[r2SCAN+rVV10 on rescaled r2SCAN geometries] NbSi₂ (space group P6₂22), B bound to the Si vacancy, 7 Si and 5 Nb around the boron atom (remark: not checked against measurements): interstitial B–vacancy binding energy without zero-point correction (positive = attractive) = 1.81 eV, trapping energy of interstitial boron at the vacancy (positive if trapping is favourable, including r2SCAN zero-point energy) = 1.88 eV